According to the filling of voids (r2SCAN), monoclinic stannic sulfate (P2$_1$/c) (element: H) has a hydrogen uptake in atoms per formula unit of 2.
At the the filling of voids (a learned potential's choice of filling) level, tetragonal AsPd$_3$ (I$\bar{4}$) (element: H) shows a hydrogen uptake in atoms per formula unit of 0.25.